Calculated properties

GaAs (#216), (111) CTB, a rotation twin, under 3% tensile strain along the plane's normal, counting the work against that constant stress
functional: PBEsol on r²SCAN geometries
−eΔφ across the fault, going toward the cation face (φ = electrostatic potential): -0.004 eV

InSb (#216), (111) CTB, a rotation twin, under 2% compressive biaxial strain in the plane
functional: LDA on r²SCAN geometries
−eΔφ across the fault, going toward the cation face (φ = electrostatic potential): -0.009 eV

ZnSe (#216), (111) CTB, a rotation twin
functional: PBEsol on r²SCAN geometries
−eΔφ across the fault, going toward the cation face (φ = electrostatic potential): 0.004 eV

InP (P63mc), I3 (T2) stacking fault on (0001)
functional: LDA on r²SCAN geometries
−eΔφ across the fault, going toward the cation face (φ = electrostatic potential): -0.017 eV

BeO (#186), extrinsic (extra-plane) stacking fault on (0001)
functional: HSE06 on r²SCAN geometries
−eΔφ across the fault, going toward the cation face (φ = electrostatic potential): -0.398 eV

AlN (#186), I2-type BSF on (0001), under 3% compressive strain along the plane's normal, counting the work against that constant stress
functional: HSE06 on r²SCAN geometries
−eΔφ across the fault, going toward the cation face (φ = electrostatic potential): -0.806 eV

CdTe (#216), extrinsic (extra-plane) stacking fault on (111)
functional: HSE06 on r²SCAN geometries
−eΔφ across the fault, going toward the cation face (φ = electrostatic potential): 0.017 eV

SiC (#216), three-layer twin on (111), both faces together
functional: PBEsol on r²SCAN geometries
−eΔφ across the fault, going toward the cation face (φ = electrostatic potential): 0.243 eV

InN (P63mc), I1 stacking fault on (0001), under 2% tensile biaxial strain in the plane
functional: PBEsol on r²SCAN geometries
−eΔφ across the fault, going toward the cation face (φ = electrostatic potential): -0.118 eV

ZnO (#186), I_1 stacking fault on (0001)
functional: PBEsol on r²SCAN geometries
−eΔφ across the fault, going toward the cation face (φ = electrostatic potential): -0.071 eV

InAs (#186), four-layer cubic inclusion on (0001), both faces together
functional: HSE06 on r²SCAN geometries
−eΔφ across the fault, going toward the cation face (φ = electrostatic potential): -0.050 eV

CdS (#216), (111) CTB, a rotation twin
functional: HSE06 on r²SCAN geometries
−eΔφ across the fault, going toward the cation face (φ = electrostatic potential): 0.039 eV

ZnS (P63mc), extrinsic stacking fault on (0001)
functional: PBEsol on r²SCAN geometries
−eΔφ across the fault, going toward the cation face (φ = electrostatic potential): -0.024 eV

GaN (F-43m), extrinsic stacking fault on (111)
functional: HSE06 on r²SCAN geometries
−eΔφ across the fault, going toward the cation face (φ = electrostatic potential): 0.192 eV

AlAs (#216), three-layer twin on (111), both faces together
functional: HSE06 on r²SCAN geometries
−eΔφ across the fault, going toward the cation face (φ = electrostatic potential): 0.052 eV

GaP (F-43m), intrinsic stacking fault on (111), under 2% tensile biaxial strain in the plane
functional: PBEsol on r²SCAN geometries
−eΔφ across the fault, going toward the cation face (φ = electrostatic potential): 0.000 eV

BN (#216), three-layer twin on (111), both faces together
functional: LDA on r²SCAN geometries
−eΔφ across the fault, going toward the cation face (φ = electrostatic potential): 0.072 eV

ZnTe (#216), intrinsic stacking fault (ISF) on (111), under 2% tensile biaxial strain in the plane
functional: LDA on r²SCAN geometries
−eΔφ across the fault, going toward the cation face (φ = electrostatic potential): -0.019 eV

BeSe (F-43m), inclusion of four hexagonally stacked layers on (111), both faces together
functional: HSE06 on r²SCAN geometries
−eΔφ across the fault, going toward the cation face (φ = electrostatic potential): -0.020 eV

AlSb (#216), intrinsic stacking fault (ISF) on (111), under 3% tensile strain along the plane's normal, counting the work against that constant stress
functional: PBEsol on r²SCAN geometries
−eΔφ across the fault, going toward the cation face (φ = electrostatic potential): 0.005 eV

BeTe (#216), embedded four-layer slab with hexagonal stacking on (111), both faces together
functional: LDA on r²SCAN geometries
−eΔφ across the fault, going toward the cation face (φ = electrostatic potential): -0.104 eV

GaSb (F-43m), coherent twin boundary on (111), a rotation twin, under 2% compressive biaxial strain in the plane
functional: PBEsol on r²SCAN geometries
−eΔφ across the fault, going toward the cation face (φ = electrostatic potential): -0.014 eV

BAs (F-43m), intrinsic stacking fault on (111), under 2% compressive biaxial strain in the plane
functional: PBEsol on r²SCAN geometries
−eΔφ across the fault, going toward the cation face (φ = electrostatic potential): -0.045 eV

AlP (#216), intrinsic stacking fault (ISF) on (111)
functional: HSE06 on r²SCAN geometries
−eΔφ across the fault, going toward the cation face (φ = electrostatic potential): 0.072 eV